Computed values

Q: What does r²SCAN give for orthorhombic Cr1 Cu1 S4 V1 (Imma, #74)?
A: The formation energy per atom is -0.96 eV per atom.

Q: What does Boltzmann equation in r²SCAN+rVV10 give for MoTeSe (P-3m1)?
A: The proportion of κ$_{L}$ due to wave-like phonon tunnelling at 300 K (Boltzmann equation, r2SCAN) is 0.14 %, the κ$_{L}$,max/κ$_{L}$,min at 300 K (r2SCAN, BTE) is 15.95, the 300 K lattice thermal conductivity (LTC) in the lowest-κ direction from r2SCAN Boltzmann transport calculations is 1.99 W m-1 K-1, the average frequency-normalised phonon linewidth at 300 K (Boltzmann transport, r2SCAN) is 0.36 % and the average κ$_{lat}$ (r2SCAN+vdW, 300 K) is 21.81 W m-1 K-1.

Q: What does r²SCAN give for rhombohedral Al3 Pd4 Zn1 (R3, #146)?
A: The net magnetic moment μ is 0.00 μ_B/atom.

Q: What does B3LYP give for trigonal O6 Sn1 Zr2 (P$\bar{3}$1m, #162)?
A: The net magnetic moment μ is 0.00 μ_B/atom.

Task: estimate the r²SCAN+rVV10 result for the (0001) face of rhombohedral La1 S2 Tl1 (R$\bar{3}$m, #166).
Answer: surface energy 0.30 J/m²

Task: estimate the r²SCAN result for Hf4C3N (R-3m).
Answer: electrical resistivity due to phonon scattering at 300 K in the direction of highest conductivity, calculated with r²SCAN 11.28 uOhm cm

Q: What does phonons alone in r²SCAN, at 300 K give for monoclinic N2 Zr5 (C2/c, #15)?
A: The conduction-electron mean free path at 300 K calculated with r2SCAN plus any correction for spin-orbit interaction is 3.1 nm and the phonon-limited electrical resistivity at 300 K (r2SCAN, including any spin-orbit correction) is 97.87 uOhm cm.

Task: estimate the r²SCAN+rVV10 result for tetragonal Bi2 In1 Te1 (P4/mmm, #123).
Answer: density 8.58 g/cm^3, energy relative to the most stable decomposition products 96 meV/atom, cohesive energy 2.69 eV per atom and DOS(E$_{F}$) 0.56 per eV per atom